Computed values

K4AuBr3 (space group Cmmm) was studied in r²SCAN+rVV10, where its splitting of the top two valence bands equals 0.89 eV.
Within DFT-r2SCAN, Ta2VAu2 (space group No. 139) is found to have an electric field gradient Vzz at Ta of 6.59 ×10²¹ V/m², a Ta-site field-gradient asymmetry parameter of 0.00, a magnitude of the Ta quadrupole coupling constant of 505 MHz, a highest nuclear quadrupole resonance frequency of tantalum of 108 MHz, an electric field gradient Vzz at V of 3.03 ×10²¹ V/m² and a V-site field-gradient asymmetry parameter of 0.00.
Within DFT-r2SCAN, Ca3Ni2Zn2P4 (space group No. 164) is found to have an E_form of -0.93 eV per atom.
Within DFT-r2SCAN, Y2FeCo2 (space group No. 71) is found to have an electric field gradient Vzz at Y of -5.84 ×10²¹ V/m², an Y-site field-gradient asymmetry parameter of 0.97, an electric field gradient Vzz at Fe of 6.00 ×10²¹ V/m², a Fe-site field-gradient asymmetry parameter of 0.57, an electric field gradient Vzz at Co of 4.66 ×10²¹ V/m² and a Co-site field-gradient asymmetry parameter of 0.05.
Within DFT-r2SCAN, HoBi2O4Cl (space group No. 123) is found to have a nearest-neighbour bond length d(Bi–O) of 2.22 Å, a nearest-neighbour bond length d(Ho–O) of 2.36 Å and a nearest-neighbour bond length d(Bi–Cl) of 3.38 Å.
Within r²SCAN shifted to the HSE06 gap, HfTiRh2Sb2 (space group No. 6) is found to have a long-wavelength index of refraction of 3.88, an electronic contribution to the dielectric constant of 15.1, a refractive index at 589 nm of 5.07, a birefringence in the long-wavelength limit of 0.012, a 589 nm birefringence of 0.062 and an energy at which direct absorption first reaches 1 per micrometre of 1.97 eV.
Zr4Ir7Ge6 (space group No. 229) was studied in DFT-r2SCAN, where its K0 equals 214 GPa.
Within DFT-r2SCAN, Ce2GeTaN5 (space group Cmc21) is found to have an E_form of -1.24 eV per atom.
Within DFT-r2SCAN, LaPd4CuSn2 (space group No. 166) is found to have a nearest-neighbour bond length d(Pd–Cu) of 2.58 Å, a nearest-neighbour bond length d(Pd–Sn) of 2.66 Å and a nearest-neighbour bond length d(La–Pd) of 3.18 Å.
Within DFT-r2SCAN, Y5IrIn2 (space group No. 62) is found to have an electron occupation of the 4d subshell per yttrium atom of 2.0, a mean energy of the filled yttrium 4d states measured from the Fermi level of -1.70 eV, an electron occupation of the 5d subshell per iridium atom of 8.1, a mean energy of the filled iridium 5d states measured from the Fermi level of -2.78 eV, an electron occupation of the 5s subshell per indium atom of 1.2 and a mean energy of the filled indium 5s states measured from the Fermi level of -5.58 eV.
Within DFT-r2SCAN, La2AgZn6 (space group Fm-3m) is found to have an ε2 at 3 eV excluding the intraband (Drude) term of 6.2 and an ε2 at 5 eV excluding the intraband (Drude) term of 7.4.
Within DFT-r2SCAN, Sr4AgIn12 (space group No. 229) is found to have an E_form of -0.40 eV per atom.
Within r²SCAN+rVV10, ordered Ga0.75Al0.25Sb (space group No. 215) is found to have an electron occupation of the 4s subshell per gallium atom of 1.1, an occupied Ga 4s band center relative to the valence band maximum of -6.95 eV, an electron occupation of the 4p subshell per gallium atom of 2.0, an electron occupation of the 3p subshell per aluminum atom of 1.9, an electron occupation of the 5s subshell per antimony atom of 1.4 and an occupied Sb 5s band center relative to the valence band maximum of -9.63 eV.
Within DFT-HSE06, La2PbTe (space group P4/mmm) is found to have a calculated Eg of 0.00 eV.
Within DFT-r2SCAN, FePdPt6 (space group P4/mmm) (remark: metallic, and in good metals electrons carry most of the heat) is found to have a Pugh's ductility index (B/G) of 2.98, a compressional wave velocity of 4.39 km/s, a speed of sound (transverse waves) of 2.11 km/s, an average sound velocity of 2.38 km/s, a Debye temperature (ΘD) of 288 K and a κph,min of 0.79 W m-1 K-1.
Rb2SnS3 (space group P-1) was studied in r²SCAN+rVV10, where its hull distance equals 0.0 meV per atom, its atomisation energy per atom equals 3.51 eV per atom, its volumetric mass density equals 3.33 g/cm³ and its formation energy with SOC equals -1.116 eV per atom.